According to r2SCAN, Ca3Pt2Ge4 (C2/m, monoclinic) has a CIE 1976 lightness of 74, a colour parameter a* of 5, a CIE b* of 2 and a chroma C* of 6.